Simulation summary

ordered PbS0.2Se0.2Te0.6 in R3m was studied in r2SCAN, where its enthalpy of formation equals -0.38 eV/atom. C10H12N2O4 in P-1 was studied in r2SCAN+D3(BJ), where its enthalpy of formation equals -0.42 eV/atom.